DFT results

With PBEsol, we obtain for CuBiO2 (P2_1/m, monoclinic) (remark: without LO-TO splitting) a highest optical phonon frequency at Γ of 634 cm-1.
With PBEsol, we obtain for La4RuNi3 (Pmm2, orthorhombic) (remark: without LO-TO splitting) a highest optical phonon frequency at Γ of 151 cm-1.
Calculations on NiAgF4 (Cmmm, orthorhombic) with r²SCAN (remark: without LO-TO splitting) yield a highest optical phonon frequency at Γ of 522 cm-1.
With PET-OMat-S (machine-learned potential), we obtain for ordered Hf0.5Zr0.5W2MoC3 (Pm, monoclinic) (remark: without LO-TO splitting) a highest optical phonon frequency at Γ of 699 cm-1.
With PBEsol, we obtain for ScPtAuAl (F-43m) (remark: without LO-TO splitting) a highest optical phonon frequency at Γ of 260 cm-1.
Calculations on Cs2PdO2 (Immm) with MACE-MPA-0 (machine-learned potential) (remark: without LO-TO splitting) yield a highest optical phonon frequency at Γ of 394 cm-1.
With PBEsol, we obtain for InAlB2N4 (I-42m) (remark: without LO-TO splitting) a highest optical phonon frequency at Γ of 893 cm-1.
Calculations on Ni2CuIn4 (R-3m) with PBEsol (remark: without LO-TO splitting) yield a highest optical phonon frequency at Γ of 234 cm-1.
With MACE-MPA-0 (machine-learned potential), we obtain for Co4Ga3Ge (R-3m, rhombohedral) (remark: without LO-TO splitting) a highest optical phonon frequency at Γ of 220 cm-1.
Calculations on Ca2PtAu (Amm2, orthorhombic) (+2.4% uniaxial strain along [100], other dimensions held) with CHGNet 0.3.0 (machine-learned potential) (remark: without LO-TO splitting) yield a highest optical phonon frequency at Γ of 154 cm-1.
With PET-OMat-S (machine-learned potential), we obtain for Au7AgPdSn3 (Imm2, orthorhombic) (remark: without LO-TO splitting) a highest optical phonon frequency at Γ of 133 cm-1.
With SevenNet-0 (machine-learned potential), we obtain for Ti6Cr5Al (Immm, orthorhombic) (remark: without LO-TO splitting) a highest optical phonon frequency at Γ of 318 cm-1.
With PET-OMat-S (machine-learned potential), we obtain for Y2TaMoCSi2 (Cm, monoclinic) (remark: without LO-TO splitting) a highest optical phonon frequency at Γ of 743 cm-1.
Calculations on K2PdNiH6 (P-3m1, trigonal) with MACE-MPA-0 (machine-learned potential) (remark: without LO-TO splitting) yield a highest optical phonon frequency at Γ of 1381 cm-1.
Calculations on PtFe2Ni5 (Cmmm, orthorhombic) with PET-OMat-S (machine-learned potential) (remark: without LO-TO splitting) yield a highest optical phonon frequency at Γ of 266 cm-1.
Calculations on Sr2CdAuZn4 (Pm) with PET-MAD-S 1.6 (machine-learned potential) (remark: without LO-TO splitting) yield a highest optical phonon frequency at Γ of 177 cm-1.
Calculations on CoCuBi3 (P6_3mc, hexagonal) with MACE-MPA-0 (machine-learned potential) (remark: without LO-TO splitting) yield a highest optical phonon frequency at Γ of 138 cm-1.
Calculations on CoAl2 (Fm-3m, cubic) with r²SCAN (remark: without LO-TO splitting) yield a highest optical phonon frequency at Γ of 333 cm-1.
With r2SCAN+D4, we obtain for lanthanum copper oxytelluride (P4/nmm, tetragonal) (remark: without LO-TO splitting) a highest optical phonon frequency at Γ of 412 cm-1.
With PET-OMat-S (machine-learned potential), we obtain for TiNbGaC (P-6m2) (remark: without LO-TO splitting) a highest optical phonon frequency at Γ of 643 cm-1.
Calculations on CdHg2S2Se (Cmc21) with PET-MAD-S 1.6 (machine-learned potential) (remark: without LO-TO splitting) yield a highest optical phonon frequency at Γ of 275 cm-1.
With MACE-MPA-0 (machine-learned potential), we obtain for Pd2Cu3In2 (C2/m, monoclinic) (remark: without LO-TO splitting) a highest optical phonon frequency at Γ of 181 cm-1.
With rVV10, we obtain for C5H8BrIN2OTe (P-1, triclinic) (remark: without LO-TO splitting) a highest optical phonon frequency at Γ of 3272 cm-1.
With MACE-MPA-0+D3(BJ) (machine-learned potential), we obtain for LaCr2AlO6 (R3) (remark: not the ground state; without LO-TO splitting) a highest optical phonon frequency at Γ of 734 cm-1.